Computed values

Compound & System & Theory & Remark & Result \\
\hline
amorphous multicomponent oxide with In, Ga and Zn cations in a mole ratio of 1:3:6 & O atom (bonded to 1 In, 1 Ga and 1 Zn at 1.83 to 2.10 Å), no defects, quench #7 & HSE06 on r²SCAN geometries & such values missed their lab check; a learned potential made the glass; the sign means little, as η is near 1 & C_Q (e²qQ/h) of ¹⁷O 4.26 MHz \\
amorphous multicomponent oxide with In, Ga and Zn cations in a mole ratio of 3:1:1 & O atom (bonded to 2 In, 1 Ga and 1 Zn at 1.94 to 2.27 Å), no defects, quench #7 & HSE06 on r²SCAN geometries & such values missed their lab check; a learned potential made the glass; the sign means little, as η is near 1 & C_Q (e²qQ/h) of ¹⁷O 2.12 MHz \\
amorphous multicomponent oxide with In, Ga and Zn cations in a mole ratio of 2:1:3 & O atom (bonded to 2 In and 1 Zn at 1.97 to 2.18 Å), no defects, quench #5 & HSE06 on r²SCAN geometries & such values missed their lab check; a learned potential made the glass & C_Q (e²qQ/h) of ¹⁷O 3.56 MHz \\
amorphous In-Ga-Zn oxide (In:Ga:Zn = 1:3:2) & O atom (bonded to 1 In and 2 Zn at 1.82 to 2.12 Å), defect-free, quenched sample 8 & HSE06 on r²SCAN geometries & such values missed their lab check; a learned potential made the glass & C_Q (e²qQ/h) of ¹⁷O -2.61 MHz \\
Ga2O3 in the amorphous phase & O atom (bonded to 3 Ga at 1.88 to 2.01 Å), no defects, quench #7 & r2SCAN meta-GGA & such values missed their lab check; a learned potential made the glass & C_Q (e²qQ/h) of ¹⁷O 4.84 MHz; EFG asymmetry parameter η 0.73 \\
amorphous In-Zn mixed oxide with a molar In-to-Zn ratio of 1:1 & O atom (neighbours Zn at 1.89 Å (which has 3 O), Zn at 1.99 Å (4 O), Zn at 2.10 Å (6 O), In at 2.19 Å (6 O); 2.65 Å from the defect) at an O vacancy (charge 0; the missing O was bonded to 1 In and 3 Zn; nearest metals In at 1.9 Å, Zn at 2.0 Å, Zn at 2.3 Å, Zn at 2.4 Å and In at 2.9 Å) & r2SCAN meta-GGA & such values missed their lab check; a learned potential made the glass; it may ionize in a larger cell; the sign means little, as η is near 1 & C_Q (e²qQ/h) of ¹⁷O 2.89 MHz; EFG asymmetry parameter η 0.86 \\
amorphous multicomponent oxide with In, Ga and Zn cations in a mole ratio of 5:1:6 & O atom (bonded to 1 In, 1 Ga and 1 Zn at 1.84 to 2.15 Å), no defects, quench #5 & HSE06 on r²SCAN geometries & such values missed their lab check; a learned potential made the glass & C_Q (e²qQ/h) of ¹⁷O 3.55 MHz \\
amorphous In-Ga oxide (In:Ga = 2:1) & O atom (bonded to 3 In and 1 Ga; 3.87 Å from the defect) at interstitial H (charge -1; as H on metal; nearest metals In at 1.8 Å, In at 1.8 Å, Ga at 3.0 Å, Ga at 3.1 Å and In at 3.3 Å) & LAK on r²SCAN geometries & such values missed their lab check; a learned potential made the glass; usually not the lowest form at this charge & C_Q (e²qQ/h) of ¹⁷O -1.42 MHz \\